Calculated properties

We ran r2SCAN-D4//ωB97X-D3(BJ) on the gas-phase dissociative ionization e⁻ + SnMe3(NC4H8) → SnMe2(NC4H8)⁺ + CH3 + 2 e⁻ (ligand: pyrrolidino) (remark: not checked against measurements) and found that its thermochemical threshold E_th(0 K) is 8.47 eV.
When the gas-phase dissociative electron attachment e⁻ + AlH2(AsH3) → AlH(AsH3)⁻ (rearranged) + H is calculated with CCSD(T)//ωB97X-D3(BJ) (remark: not checked against measurements), the thermochemical threshold E_th(0 K) is 0.11 eV.
We ran CCSD(T)//ωB97X-D3(BJ) on the gas-phase ion-pair formation e⁻ + NiPr2 → NiPr⁺ (rearranged) + iPr⁻ + e⁻ (parent molecule: diisopropylaminyl radical) (remark: not checked against measurements) and found that its thermochemical threshold E_th(0 K) is 9.84 eV.
We ran B2GP-PLYP-D3(BJ)//ωB97X-D3(BJ) on Cl⁻ formation from gaseous CoHCl by electron-induced ion-pair dissociation, leaving CoH⁺ (remark: not checked against measurements) and found that its thermochemical threshold E_th(0 K) is 8.45 eV.